Computed values

We ran rev-vdW-DF2 on the band of the bend of OH bonded to Si (mixed with the Si-O stretch of OH bonded to Si; motion of the slab's own bonds; the 2nd highest in wavenumber of 3 such; one mode per cell) at the reacting site before the step Hf-O-H* + HfCl4 → Hf-O-HfCl3* + HCl (earlier: HfCl4 binds at O-H and loses Cl as HCl, then H2O replaces the grafted group's Cl with OH, releasing HCl (three times)) on hydroxylated α-cristobalite SiO2(101) (single silanols, 4.9 OH/nm²) (1.6 nm² surface cell) (remark: not checked against measurements) and found that its IR intensity per cell with the field normal to the surface is 3.1 km/mol.